DFT results

O4 Os1 (space group I-42m, tetragonal)
functional: r²SCAN+D3(BJ)
remark: doubtful
directional harmonic mean hole mass ⟨1/m_h*⟩⁻¹: 4.597 m₀